r2SCAN shifted to the HSE06 gap + spin-orbit coupling predicts that tetragonal BiAlTeCl4 [I-4] has a long-wavelength index of refraction of 2.23, an ε∞ of 4.98, an index of refraction at 589 nm of 2.47, a birefringence in the long-wavelength limit of 0.028, a double refraction for 589 nm light of 0.049 and a direct absorption onset at α = 1 μm⁻¹ of 2.27 eV.
r2SCAN shifted to the HSE06 gap predicts that M'-type GdTaO4 has a long-wavelength index of refraction of 2.05, an ε∞ of 4.21, an index of refraction at 589 nm of 2.09, a birefringence in the long-wavelength limit of 0.112, a double refraction for 589 nm light of 0.121 and a νd of 44.
r2SCAN+rVV10 shifted to the HSE06 gap predicts that trigonal BaCd2Sb2 [P-3m1] has a long-wavelength index of refraction of 3.61, an ε∞ of 13.0, an index of refraction at 589 nm of 4.78, a birefringence in the long-wavelength limit of 0.258, a double refraction for 589 nm light of 0.445 and a direct absorption onset at α = 1 μm⁻¹ of 0.69 eV.
r2SCAN+rVV10 shifted to the HSE06 gap predicts that monoclinic GeSCl [Cm] has a long-wavelength index of refraction of 2.18, an ε∞ of 4.75, an index of refraction at 589 nm of 2.30, a birefringence in the long-wavelength limit of 0.173, a double refraction for 589 nm light of 0.222 and a direct absorption onset at α = 1 μm⁻¹ of 2.68 eV.
r2SCAN+rVV10 shifted to the HSE06 gap gives tetragonal Cs3Eu2I2Br5 [I4/mmm] a long-wavelength index of refraction of 1.70, an ε∞ of 2.89, an index of refraction at 589 nm of 1.74, a birefringence in the long-wavelength limit of 0.006, a double refraction for 589 nm light of 0.003 and a νd of 23.
r2SCAN shifted to the HSE06 gap gives monoclinic TiIrO4 [Pc] a long-wavelength index of refraction of 3.68, an ε∞ of 13.6, an index of refraction at 589 nm of 2.23, a birefringence in the long-wavelength limit of 0.620, a double refraction for 589 nm light of 0.922 and a direct absorption onset at α = 1 μm⁻¹ of 1.13 eV.
r2SCAN shifted to the HSE06 gap gives rhombohedral Li2TlAgCl6 [R3] a long-wavelength index of refraction of 1.99, an ε∞ of 3.97, an index of refraction at 589 nm of 2.16, a birefringence in the long-wavelength limit of 0.003, a double refraction for 589 nm light of 0.027 and a direct absorption onset at α = 1 μm⁻¹ of 2.46 eV.
r2SCAN shifted to the HSE06 gap predicts that H-type La2Si2O7 has a long-wavelength index of refraction of 1.78, an ε∞ of 3.18, an index of refraction at 589 nm of 1.80, a birefringence in the long-wavelength limit of 0.026, a double refraction for 589 nm light of 0.027 and a νd of 59. As measured, La2Si2O7 (phase not stated) has a refractive index of 1.762 (at 589 nm, greatest principal value).
r2SCAN+rVV10 shifted to the HSE06 gap gives C11H14O2S [P21] a long-wavelength index of refraction of 1.73, an ε∞ of 2.98, an index of refraction at 589 nm of 1.75, a birefringence in the long-wavelength limit of 0.161, a double refraction for 589 nm light of 0.177 and a νd of 36.
r2SCAN+rVV10 shifted to the HSE06 gap predicts that monoclinic K2HgPt(CN)6·2H2O [P2_1/c] has a long-wavelength index of refraction of 1.73, an ε∞ of 2.99, an index of refraction at 589 nm of 1.77, a birefringence in the long-wavelength limit of 0.186, a double refraction for 589 nm light of 0.171 and a νd of 23.
r2SCAN shifted to the HSE06 gap predicts that orthorhombic PrScS3 [Pnma] has a long-wavelength index of refraction of 2.60, an ε∞ of 6.75, an index of refraction at 589 nm of 2.79, a birefringence in the long-wavelength limit of 0.060, a double refraction for 589 nm light of 0.083 and a νd of 10.
r2SCAN+rVV10 shifted to the HSE06 gap predicts that rhombohedral KAcTeSe [R3m] has a long-wavelength index of refraction of 2.27, an ε∞ of 5.17, an index of refraction at 589 nm of 2.44, a birefringence in the long-wavelength limit of 0.107, a double refraction for 589 nm light of 0.155 and a νd of 9.2.
r2SCAN+rVV10 shifted to the HSE06 gap gives rhombohedral CsNdS2 [R-3m] a long-wavelength index of refraction of 2.18, an ε∞ of 4.73, an index of refraction at 589 nm of 2.28, a birefringence in the long-wavelength limit of 0.075, a double refraction for 589 nm light of 0.095 and a νd of 14.
r2SCAN+U shifted to the HSE06 gap gives orthorhombic MgV2O4 [Pbcm] a long-wavelength index of refraction of 2.20, an ε∞ of 4.82, an index of refraction at 589 nm of 2.32, a birefringence in the long-wavelength limit of 0.030, a double refraction for 589 nm light of 0.042 and a direct absorption onset at α = 1 μm⁻¹ of 2.80 eV.
r2SCAN shifted to the HSE06 gap gives monoclinic Rb5OsO6 [C2/m] a long-wavelength index of refraction of 2.25, an ε∞ of 5.08, an index of refraction at 589 nm of 1.74, a birefringence in the long-wavelength limit of 0.231, a double refraction for 589 nm light of 0.413 and a direct absorption onset at α = 1 μm⁻¹ of 1.39 eV.
r2SCAN+rVV10 shifted to the HSE06 gap predicts that monoclinic K3CeY2S6 [C2/m] has a long-wavelength index of refraction of 2.00, an ε∞ of 3.99, an index of refraction at 589 nm of 2.05, a birefringence in the long-wavelength limit of 0.085, a double refraction for 589 nm light of 0.098 and a νd of 26.